Computed values

[r²SCAN+U] Y3NiO6 in R-3: calculated density = 5.22 g cm⁻³, E_hull (compound itself excluded from the hull) = 74 meV/atom
[r2SCAN meta-GGA] BeB2O4 in Cmc21: calculated density = 3.26 g cm⁻³, E_coh = 6.53 eV atom⁻¹